Simulation summary

Crystal, Space group, Case, Method, Computed band gap [eV]
intermetallic Ca2PdCuAl4 (010), "Amm2, #38", 4.2 Å film, HISS, 0.00
Hf2Zr2S5Te3, Pm, "sheet, 2 layers", HSE06+D3(BJ), 0.00